Simulation summary

| Crystal | Space group | System | Theory | Remark | Result | experiment |
|---|---|---|---|---|---|---|
| MnCo2B | I-4, no. 82 | - | DFT-r2SCAN | - | calculated density 7.78 g/cm³; energy relative to competing phases 128 meV atom⁻¹; cohesive energy 4.87 eV per atom; D(EF) 0.30 per eV per atom | - |
| Li2Mg7 | P-31m, no. 162 | - | DFT-r2SCAN | - | calculated density 1.58 g/cm³; cohesive energy 1.71 eV per atom; D(EF) 0.331 per eV per atom | - |
| BeGaAsTe | P-421m, no. 113 | - | DFT-r2SCAN | - | atomic volume 22.6 Å³ per atom | - |
| KMgAlF6 | F-43m, no. 216 | - | DFT-PBE | - | calculated density 2.91 g/cm³; energy relative to competing phases 22 meV atom⁻¹; cohesive energy 4.80 eV per atom | - |
| Mn2C | Pnnm | - | DFT-r2SCAN | - | min(E_non-FM) − EFM 75 meV per magnetic atom | - |
| Cs2PtSb2 | Cmmm, no. 65 | - | DFT-r2SCAN | the magnetic order is undecided | net magnetization 0.00 μ_B/atom | - |
| LiBeBi | F-43m, no. 216 | - | DFT-r2SCAN | - | atomic volume 19.8 Å³ per atom | - |
| LuMn3CoB | P6/mmm, no. 191 | - | DFT-r2SCAN | - | calculated density 8.24 g/cm³; cohesive energy 4.34 eV per atom; D(EF) 0.54 per eV per atom | - |
| Mg4NiO5 | I4/m | - | r2SCAN+U | - | net magnetization 0.00 μ_B/atom | - |
| Tl2PtI6 | P4/mnc | - | r2SCAN+rVV10 | - | heat of formation -0.45 eV per atom | - |
| TiW2SiB4 | Pmmm, no. 47 | - | DFT-PBE | - | calculated density 10.15 g/cm³; energy relative to competing phases 111 meV atom⁻¹; cohesive energy 6.96 eV per atom; D(EF) 0.21 per eV per atom | - |
| Chinese purple (BaCuSi2O6) | Cmcm, no. 63 | element: O | DFT-r2SCAN | - | average binding energy of interstitial O -0.08 eV per atom; volumetric strain ΔV/V0 due to filling with O 1.0 % | - |
| BaRhPdZn3 | P-6m2 | - | DFT-r2SCAN | - | calculated density 7.83 g/cm³; cohesive energy 3.11 eV per atom; D(EF) 0.42 per eV per atom | - |
| CaGeF6 | Pna21, no. 33 | - | DD-r2SCANH with spin-orbit coupling | - | bandgap difference (lowest direct − fundamental, DD-r2SCANH) 0.00 eV | - |
| rhombohedral double perovskite Sr2CrOsO6 | - | transition: Curie | r2SCAN linear response, Monte Carlo | - | Curie point from linear-response theory 546 K | Curie temperature 725 K |
| NaSrIrH6 | F-43m, no. 216 | - | DFT-r2SCAN | - | calculated density 4.96 g/cm³; energy relative to competing phases -50 meV atom⁻¹; cohesive energy 3.32 eV per atom | - |